Computed values

With rev-vdW-DF2, we obtain for solid Ru(C13H19)2 (C13H19 has SMILES C=C(C)[CH-]C1=CCC2CC1C2(C)C) (molecular crystal, space group P21, 2 formula units per primitive cell, hypothetical packing copied from the Fe analogue) a dens. of 1.379 g/cm³ and a lattice parameter along the unique axis of 11.701 Å.
With r2SCAN+rVV10, we obtain for polar orthorhombic ZrO2 (space group 29) with a cation-site Ge fraction of 6.25% ((001) film at +1% biaxial strain, one quasi-random Zr30Ge2O64 cell) a crystallographic density of 5.906 g/cm³ and an effective frequency of the polar phonons of 281 cm-1.
Calculations on randomly distributed Ta vacancies in Ta2N (ditantalum nitride) (space group P-3m1) (12.1 per 100 lattice sites, or 18% of the Ta sites) with DFT (PBEsol) yield a volumetric mass density of 13.4 g/cm³ and a relative volume difference from the pristine crystal with the same number of sites (uncertain by 0.5 percentage points or more) of -2.9 %.
With PBEsol on rescaled r2SCAN cells, we obtain for ZrB2 in the amorphous state (without spin) (remark: not checked against measurements; a learned potential made the glass) a mass-to-volume ratio of 5.70 g/cm³.
Calculations on disorder due to antisite defects in WSi2 (tungsten disilicide) (space group I4/mmm) (long-range order parameter 0.76, where 1 is ordered and 0 random) with DFT (PBEsol) yield a volumetric mass density of 9.63 g/cm³ and a relative volume difference from the pristine crystal with the same number of sites (uncertain by 0.5 percentage points or more) of 3.3 %.
With r2SCAN+rVV10, we obtain for Gd-doped tetragonal (P42/nmc) Hf0.25Zr0.75O2 with Gd on 12.5% of cation sites and compensating vacancies on 3.12% of O sites (stress-free, one quasi-random Zr21Hf7Gd4O62 cell) (remark: the tetragonal cell is distorted, and is tetragonal only on average) a crystallographic density of 7.302 g/cm³ and an effective frequency of the polar phonons of 240 cm-1.
Calculations on disorder due to antisite defects in Al3Zr (zirconium trialuminide) (space group I4/mmm) (D023 structure, long-range order parameter 0.49, where 1 is ordered and 0 random) with DFT (PBEsol) (remark: a cell changed shape, which a film might not allow) yield a volumetric mass density of 4.05 g/cm³ and a relative volume difference from the pristine crystal with the same number of sites (uncertain by 0.5 percentage points or more) of 3.6 %.
Calculations on ZrO2, tetragonal, S.G. P42/nmc, cation sites 12.5% Al and 12.5% Ta (stress-free, one quasi-random Zr24Al4Ta4O64 cell) with r2SCAN+rVV10 (remark: the tetragonal cell is distorted, and is tetragonal only on average) yield a crystallographic density of 6.337 g/cm³.
With r2SCAN+rVV10, we obtain for polar orthorhombic (Pca21) ZrO2 with N on 3.12% of the anion sites and compensating vacancies on 1.56% of the O sites ((001) film at -2% biaxial strain, Zr32O61N2 cell) a crystallographic density of 6.147 g/cm³ and an effective frequency of the polar phonons of 325 cm-1.
With r2SCAN+rVV10, we obtain for wz-AlN:Mg,Ta with 25% Mg and 12.5% Ta as percentages of all cation sites ((0001) film at -2% biaxial strain, one quasi-random Al30Mg12Ta6N48 cell) a crystallographic density of 4.470 g/cm³, an effective frequency of polar phonons polarized perpendicular to c of 632 cm-1 and an effective IR-active phonon frequency for E ∥ c of 568 cm-1.
Calculations on La/Ta co-substituted ZrO2 (monoclinic, P21/c) with cation fractions of 6.25% and 6.25%, respectively (stress-free, one quasi-random Zr28La2Ta2O64 cell) with r2SCAN+rVV10 yield a crystallographic density of 6.164 g/cm³ and an effective frequency of the polar phonons of 331 cm-1.
Calculations on wurtzite ZnO doped with 50% Mg on the cation sites ((0001) film at +3% biaxial strain, one quasi-random Zn24Mg24O48 cell) with r2SCAN+rVV10 yield a crystallographic density of 4.265 g/cm³, an effective frequency of polar phonons polarized perpendicular to c of 449 cm-1 and an effective IR-active phonon frequency for E ∥ c of 358 cm-1.
With r2SCAN+rVV10, we obtain for wurtzite AlN with Ca on 8.33% of the cation sites and Ti on 8.33% of the cation sites ((0001) film at +3% biaxial strain, one quasi-random Al40Ca4Ti4N48 cell) a crystallographic density of 3.204 g/cm³, an effective frequency of polar phonons polarized perpendicular to c of 580 cm-1 and an effective IR-active phonon frequency for E ∥ c of 513 cm-1.
Calculations on randomly distributed substitutional Co on Al sites in CoAl (cobalt aluminide) (space group Pm-3m) (6.1 per 100 lattice sites, or 12% of the Al sites, begun with parallel moments) with DFT (PBEsol) yield a volumetric mass density of 6.68 g/cm³ and a relative volume difference from the pristine crystal with the same number of sites (uncertain by 0.5 percentage points or more) of -0.5 %.
Calculations on wurtzite Al0.75Sc0.25N doped with 16.7% La on the cation sites ((0001) film at 0% biaxial strain, one quasi-random Al28Sc12La8N48 cell) with r2SCAN+rVV10 yield a crystallographic density of 4.174 g/cm³, an effective frequency of polar phonons polarized perpendicular to c of 486 cm-1 and an effective IR-active phonon frequency for E ∥ c of 418 cm-1.
Calculations on wurtzite GaN with Li on 4.17% of the cation sites and Nb on 4.17% of the cation sites (stress-free, one quasi-random Ga44Li2Nb2N48 cell) with r2SCAN+rVV10 yield a crystallographic density of 5.963 g/cm³, an effective frequency of polar phonons polarized perpendicular to c of 537 cm-1 and an effective IR-active phonon frequency for E ∥ c of 505 cm-1.
With r2SCAN+rVV10, we obtain for polar orthorhombic ZrO2 whose cation sites are 3.12% Al and 3.12% Sc, with 1.56% of the O sites vacant to compensate (stress-free, one quasi-random Zr30AlScO63 cell) a crystallographic density of 5.876 g/cm³ and an effective frequency of the polar phonons of 295 cm-1.
With r2SCAN+rVV10, we obtain for wz-AlN:Mg,Si with 8.33% Mg and 8.33% Si as percentages of all cation sites ((0001) film at -3% biaxial strain, one quasi-random Al40Mg4Si4N48 cell) a crystallographic density of 3.401 g/cm³, an effective frequency of polar phonons polarized perpendicular to c of 712 cm-1 and an effective IR-active phonon frequency for E ∥ c of 655 cm-1.
Calculations on polar Pca2₁ Hf0.5Zr0.5O2 containing Al on 12.5% of cation sites together with compensating O-site vacancies on 3.12% of O sites ((001) film at 0% biaxial strain, one quasi-random Hf14Zr14Al4O62 cell) with r2SCAN+rVV10 (remark: a more distorted form of the stress-free polar phase is lower) yield a crystallographic density of 7.701 g/cm³ and an effective frequency of the polar phonons of 226 cm-1.
Calculations on solid Si3O3Cl6 (SMILES Cl[Si]1(Cl)O[Si](Cl)(Cl)O[Si](Cl)(Cl)O1) (molecular crystal, space group P-1, 2 formula units per primitive cell) with rev-vdW-DF2 yield a dens. of 2.037 g/cm³ and a lowest optical phonon frequency at Γ of 30 cm-1.
With r2SCAN+rVV10, we obtain for w-ZnO with 2.08% S on the anion sublattice (stress-free, Zn48O47S cell) a crystallographic density of 5.736 g/cm³, an effective frequency of polar phonons polarized perpendicular to c of 401 cm-1 and an effective IR-active phonon frequency for E ∥ c of 380 cm-1.
With rev-vdW-DF2, we obtain for solid Pd(C10H5F7NO)2 (C10H5F7NO has SMILES [O-]C(=Cc1ccccn1)C(F)(F)C(F)(F)C(F)(F)F) (molecular crystal, space group P21/c, 2 formula units per primitive cell) a dens. of 2.120 g/cm³ and a lattice parameter along the unique axis of 5.793 Å.
With r2SCAN+rVV10, we obtain for polar Pca2₁ Hf0.5Zr0.5O2 containing Er on 18.8% of cation sites together with compensating O-site vacancies on 4.69% of O sites (stress-free, one quasi-random Hf13Zr13Er6O61 cell) (remark: the polar phase is strongly distorted; a more distorted form of the stress-free polar phase is lower) a crystallographic density of 8.300 g/cm³ and an effective frequency of the polar phonons of 272 cm-1.
With DFT (PBEsol), we obtain for randomly distributed substitutional Si on Ir sites in Ir (iridium) (space group Fm-3m) (12.0 per 100 lattice sites) a volumetric mass density of 20.5 g/cm³ and a relative volume difference from the pristine crystal with the same number of sites (uncertain by 0.5 percentage points or more) of -1.1 %.
With r2SCAN+rVV10, we obtain for polar Pca2₁ Hf0.5Zr0.5O2 containing Sr on 3.12% of cation sites together with compensating O-site vacancies on 1.56% of O sites ((111) film at -2% biaxial strain, one quasi-random Zr16Hf15SrO63 cell) a crystallographic density of 8.230 g/cm³ and an effective frequency of the polar phonons of 315 cm-1.
With r2SCAN+rVV10, we obtain for Al,Ta-codoped polar orthorhombic ZrO2 (Pca2₁) with 6.25% Al and 6.25% Ta on the cation sites ((001) film at 0% biaxial strain, one quasi-random Zr28Al2Ta2O64 cell) a crystallographic density of 6.196 g/cm³ and an effective frequency of the polar phonons of 300 cm-1.
With DFT (PBEsol), we obtain for randomly distributed substitutional Si on Hf sites in HfN (hafnium nitride) (space group Fm-3m) (12.0 per 100 lattice sites, or 24% of the Hf sites) (remark: the lattice partly rebuilt itself on relaxing; not fully relaxed) a volumetric mass density of 11.7 g/cm³ and a relative volume difference from the pristine crystal with the same number of sites (uncertain by 0.5 percentage points or more) of -2.3 %.
With r2SCAN+rVV10, we obtain for Sr-doped polar orthorhombic HfO2 (Pca2₁) with Sr on 6.25% of cation sites, compensating vacancies on 3.12% of O sites, and the dopants filling adjacent cation planes normal to b in turn (stress-free, Hf30Sr2O62 cell) a crystallographic density of 10.061 g/cm³ and an effective frequency of the polar phonons of 298 cm-1.
With r2SCAN+rVV10, we obtain for monoclinic (P21/c) HfO2 with Nd on 18.8% of the cation sites and compensating vacancies on 4.69% of the O sites (stress-free, one quasi-random Hf26Nd6O61 cell) a crystallographic density of 9.382 g/cm³ and an effective frequency of the polar phonons of 310 cm-1.
Calculations on tetragonal (P42/nmc) ZrO2 with Ca on 3.12% of the cation sites, compensating vacancies on 1.56% of the O sites and uncompensated vacancies on 3.12% of the O sites (stress-free, one quasi-random Zr31CaO61 cell) with r2SCAN+rVV10 yield a crystallographic density of 5.953 g/cm³ and an effective frequency of the polar phonons of 216 cm-1.
With rev-vdW-DF2, we obtain for CdI2(cr) (layered structure, space group P-3m1, 1 formula unit per primitive cell) a dens. of 5.579 g/cm³, a lattice constant a of 4.287 Å, a lattice constant c of 6.848 Å and a lowest optical phonon frequency at Γ of 54 cm-1.
Calculations on randomly distributed substitutional Ru on Al sites in Ru2Al3 (space group I4/mmm) (12.0 per 100 lattice sites, or 20% of the Al sites) with DFT (PBEsol) (remark: a cell changed shape, which a film might not allow) yield a volumetric mass density of 8.06 g/cm³ and a relative volume difference from the pristine crystal with the same number of sites (uncertain by 0.5 percentage points or more) of 0.2 %.